With r2SCAN meta-GGA, we obtain for Mn diffusing interstitially in cubic niobium [Im-3m, #229] a manganese Bader net charge in the minimum-energy state of -1.01 e, a Mn magnetic moment in the lowest-energy configuration of 0 μB, a relaxation volume in the lowest-energy state of 17.3 Å^3 and a shortest Mn–Nb interatomic distance in the most stable configuration of 2.18 Å. Calculations on vacancy-mediated Mn diffusion in cubic rhodium aluminide [Pm-3m, #221] (on Al's site, paired with a vacancy of Al) with r2SCAN meta-GGA yield a manganese Bader net charge in the minimum-energy state of 0.85 e, a Mn magnetic moment in the lowest-energy configuration of 3.91 μB, a relaxation volume in the lowest-energy state of -4.6 Å^3, a shortest Mn–Rh interatomic distance in the most stable configuration of 2.60 Å and a shortest Mn–Al interatomic distance in the most stable configuration of 2.94 Å. With r2SCAN meta-GGA, we obtain for vacancy-mediated Mn diffusion in hexagonal tantalum nitride [P-6m2, #187] (on N's site, paired with a vacancy of N) a Bader atomic charge of manganese in the transition-state configuration of -0.92 e, a μ(Mn) at the transition state of 0.18 μB, a V_rel (saddle point) of 12.6 Å^3, a d_min(Mn-N) at the TS of 2.13 Å and a d_min(Mn-Ta) at the TS of 2.22 Å. With r2SCAN meta-GGA, we obtain for an excess Mn atom dissolved in methylated organosilicate (SiCOH), one –CH3 per Si (charge +1, mean over cells) (remark: the glass is a bond-switching model) a Bader net charge q_B of Mn at the top of the migration barrier of 0.93 e, a total magnetisation at the diffusion saddle point of 6 μB, a distance from Mn to its nearest atom at the transition state of migration of 2.35 Å and a deformation energy of the glass at the diffusion transition state of 0.58 eV.